DFT results

amorphous HfO2 with 6.7 OH per nm², reaction MoO2Cl2 → MoO2Cl* + Cl* at a full inhibitor layer of bis(dimethylamino)dimethylsilane (bound by SiMe2(NMe2)2 + H* → SiC4H12N* + C2H7N; 1.7 per nm²), 1.19 nm² cell by optB88-vdW//r²SCAN+rVV10 (remark: not checked against measurements; in the adsorbed product the ligand only bridges to the surface; one patch of a glass that a learned potential made) => ΔEr for forming the adsorbed products from the non-interacting reactants -1.49 eV
Cu2O(100) with 5.6 bridging OH per nm² (a model of copper's native oxide), carrying the product of O-H* + CoCp2 → O-Co(C5H5)* + CpH, reaction Co(C5H5)* + H2 → CoH* + CpH, 1.43 nm² cell, gas at 10 Pa by transition-state theory on optB88-vdW//r²SCAN+rVV10 (remark: not checked against measurements; a bond of the adsorbed molecule is much longer than in the gas; a spin crossing wasn't calculated; its electronic state is in doubt; the precursor's own reaction is doubtful) => log10 of the net rate per site in s⁻¹ at 150 °C, ignoring competing reactions -10.5, log10 of the net rate per site in s⁻¹ at 250 °C, ignoring competing reactions -9.6, log10 of the net rate per site in s⁻¹ at 350 °C, ignoring competing reactions -7.0, log10 of the net rate per site in s⁻¹ at 450 °C, ignoring competing reactions -5.2
bare (100) face of TiN, reaction Ru(acac)2(CO)2 → C12H13O6Ru* + H* (by C-H scission, with the H going to the surface's N; Ru(acac)2(CO)2 = bis(acetylacetonato)dicarbonylruthenium), 1.78 nm² cell by optB88-vdW//r²SCAN+rVV10 (remark: r2SCAN+rVV10 missed its lab check on barriers; the adsorbed molecule has a nearly broken bond) => activation energy from the adsorbed state 1.50 eV
pristine W(110), reaction AlEt3 → AlEt2* + Et* (AlEt3 = triethylaluminium) at a full inhibitor layer of aniline (bound by aniline → C6H6N* + ½ H2; 2.7 per nm²), 1.48 nm² cell, gas at 10 Pa by transition-state theory on optB88-vdW//r²SCAN+rVV10 (remark: not checked against measurements; an unconfirmed saddle; with estimated vibrations) => base-10 logarithm of the unimolecular rate constant from the adsorbed state in s⁻¹ at 250 °C -11.8
Si0.5Ge0.5(100)-(2×1), with one Cl on each dimer atom, reaction Cl* + Si3H8 → H* + SiH(SiH3)2Cl, 1.22 nm² cell, gas at 10 Pa by transition-state theory on optB88-vdW//r²SCAN+rVV10 (remark: r2SCAN+rVV10 missed its lab check on sticking probabilities; one random arrangement of the alloy) => log10 of the net rate per site in s⁻¹ at 150 °C, ignoring competing reactions -12.5, log10 of the net rate per site in s⁻¹ at 250 °C, ignoring competing reactions -10.3, log10 of the net rate per site in s⁻¹ at 350 °C, ignoring competing reactions -8.9, log10 of the net rate per site in s⁻¹ at 450 °C, ignoring competing reactions -7.8
pristine Mo(110), reaction MoF6 → MoF5* + F* at a full inhibitor layer of acetylacetone (enol) (bound by Hacac → C5H7O2* + ½ H2; 3.3 per nm²), 1.54 nm² cell by rev-vdW-DF2//r²SCAN+rVV10 (remark: not checked against measurements; a product has no bond to the surface, and might desorb) => ΔEr for forming the adsorbed products from the non-interacting reactants -1.15 eV
hydroxyl-covered wurtzite ZnO(0001) (bridging OH coverage 5.6 nm⁻²), reaction [C6H5N]H* + Ru(EtCp)2 → [C6H5N]Ru(EtCp)* + EtCpH (Ru(EtCp)2 = bis(ethylcyclopentadienyl)ruthenium) at a full inhibitor layer of aniline (bound by aniline + OH* → C6H6N* + H2O; 4.9 per nm²), less one molecule per cell,, 1.44 nm² cell, gas at 10 Pa by transition-state theory on HSE06-D3(BJ)//r²SCAN+rVV10 (remark: not checked against measurements; from a constrained structure, not a true saddle; the final products' energy is unknown; the polar slab has an unscreened field; with estimated vibrations) => log10 of the net rate per site in s⁻¹ at 150 °C, ignoring competing reactions -76.1, log10 of the net rate per site in s⁻¹ at 250 °C, ignoring competing reactions -61.7, log10 of the net rate per site in s⁻¹ at 350 °C, ignoring competing reactions -51.9
bare Cu(111) versus amorphous TiO2 with 4.1 OH per nm², initial uptake of bis(cyclopentadienyl)dimethylhafnium with no inhibitor, precursor at 10 Pa by transition-state theory on optB88-vdW//r²SCAN+rVV10 (no better than guessing on published processes) (remark: r2SCAN+rVV10 missed its lab check on sticking probabilities; first steps on ideal surfaces, not a film's selectivity; one patch of a glass that a learned potential made; the limits are for a further step that takes 1 s or no time; this approach missed its lab check on selectivity; uptake on Cu(111) may be too high) => lower bound on log10(r_uptake on Cu(111) / r_uptake on TiO2) at 150 °C -9.4, lower bound on log10(r_uptake on Cu(111) / r_uptake on TiO2) at 250 °C -8.5, lower bound on log10(r_uptake on Cu(111) / r_uptake on TiO2) at 350 °C -7.8, upper limit of log10 of the uptake rate on Cu(111) over that on TiO2 at 150 °C -5.5, upper limit of log10 of the uptake rate on Cu(111) over that on TiO2 at 250 °C -5.6, upper limit of log10 of the uptake rate on Cu(111) over that on TiO2 at 350 °C -5.6
bare Ru(0001) versus amorphous Si3N4 with 4.3 NH2 and 4.3 NH per nm², initial uptake of tris(acetylacetonato)rhodium with no inhibitor, precursor at 10 Pa by transition-state theory on rev-vdW-DF2//r²SCAN+rVV10 (no better than guessing on published processes) (remark: this method missed its lab check on sticking probabilities; first steps on ideal surfaces, not a film's selectivity; one patch of a glass that a learned potential made; the slab has a lower form; this approach missed its lab check on selectivity; uptake on Ru(0001) may be too high; uptake on Si3N4 may be too low) => log10 of the Ru(0001)/Si3N4 uptake rate ratio at 150 °C 15.8, log10 of the Ru(0001)/Si3N4 uptake rate ratio at 250 °C 14.1, log10 of the Ru(0001)/Si3N4 uptake rate ratio at 350 °C 13.0
amorphous SiO2 surface with an OH density of 4.1 nm⁻², reaction AlH3(NMe3) → AlH3* + NMe3 (AlH3(NMe3) = trihydrido(trimethylamine)aluminium) at a full inhibitor layer of (dimethylamino)trimethylsilane (bound by SiMe3(NMe2) + H* → SiC3H9* + C2H7N; 2.8 per nm²), 1.45 nm² cell by rev-vdW-DF2//r²SCAN+rVV10 (remark: not checked against measurements; from a constrained structure, not a true saddle; one patch of a glass that a learned potential made; the products lie above the transition state; the slab has a lower form) => ETS − E(separated reactants) 0.17 eV, ETS(inhibited) − ETS(uninhibited), each at its best site 0.41 eV
2×1 reconstruction of Si(100) with one NH2 and one H coadsorbed on each dimer and NH2 at the same end of every dimer in a row, HfCl4 adsorbed on a full inhibitor layer of butanethiol (bound by BuSH + NH2* → C4H9S* + NH3; 3.4 per nm²), 1.18 nm² cell by HSE06-D3(BJ)//r²SCAN+rVV10 (remark: not checked against measurements) => molecular adsorption energy (negative if bound) -1.08 eV
pristine Cu(111), reaction [C2H3O2]* + Hf(OiPr)4 → OiPr* + [C2H3O2]Hf(OiPr)3* (Hf(OiPr)4 = tetraisopropoxohafnium) at a full inhibitor layer of acetic acid (bound by AcOH → C2H3O2* + ½ H2; 6.7 per nm²), 1.48 nm² cell by r²SCAN+rVV10 => QTAIM charge of the reacting Cu atom at the transition state 0.33 e, QTAIM charge of the reacting Hf atom at the transition state 2.66 e
pristine Ru(0001), reaction Ru(tmm)(CO)3 → C7H5O3Ru* + H* (by C-H scission; Ru(tmm)(CO)3 = tricarbonyl(trimethylenemethane)ruthenium) at a full inhibitor layer of CF3C2H4SH (bound by CF3C2H4SH → C3H4SF3* + ½ H2; 5.7 per nm²), 1.57 nm² cell, gas at 10 Pa by transition-state theory on rev-vdW-DF2//r²SCAN+rVV10 (remark: not checked against measurements; a surface atom is drawn up, over an unknown barrier; from a constrained structure, not a true saddle; with estimated vibrations) => base-10 logarithm of the unimolecular rate constant from the adsorbed state in s⁻¹ at 250 °C -60.4
Ge(100)-(2×1) with two H per dimer, one on each dimer atom, HfCl4 adsorbed, 1.28 nm² cell by transition-state theory on HSE06-D3(BJ)//r²SCAN+rVV10 (remark: not checked against measurements) => Ea(molecular desorption, 250 °C) in the Arrhenius rate law 0.69 eV, common logarithm of k_des in s⁻¹ for the molecularly adsorbed species leaving intact at 150 °C 8.1, common logarithm of k_des in s⁻¹ for the molecularly adsorbed species leaving intact at 250 °C 9.7, common logarithm of k_des in s⁻¹ for the molecularly adsorbed species leaving intact at 350 °C 10.7, common logarithm of k_des in s⁻¹ for the molecularly adsorbed species leaving intact at 450 °C 11.4
bare cubic-phase TaN(100) with a distortion, Mo(C6H6)2 adsorbed, 1.54 nm² cell by r²SCAN+rVV10 (remark: a lower, reacted state exists; a structure isn't fully relaxed; the ideal slab's distortion is peculiar to this cell) => change in the cell's dipole moment on adsorption (positive if its positive end points outward) 0.10 e Å, adsorption-induced work function change -0.16 eV, vibrational zero-point term in the adsorption energy -0.10 eV, entropy of adsorption in the harmonic approximation at 250 °C and 1 bar -166 J/(mol K)
amorphous WO3, OH coverage 4.1 nm⁻² (native WOx model), reaction O-H* + Ru(EtCp)2 → O-Ru(EtCp)* + EtCpH (Ru(EtCp)2 = bis(ethylcyclopentadienyl)ruthenium) at a full inhibitor layer of 3-hexyne (bound by hexyne + H* → C6H11*; 2.7 per nm²), less one molecule per cell,, 1.46 nm² cell by r²SCAN+rVV10 (remark: not checked against measurements; from a constrained structure, not a true saddle; one patch of a glass that a learned potential made) => ETS − E(separated reactants) 1.02 eV, activation energy from the adsorbed state 1.96 eV, ETS(inhibited) − ETS(uninhibited), each at its best site 1.14 eV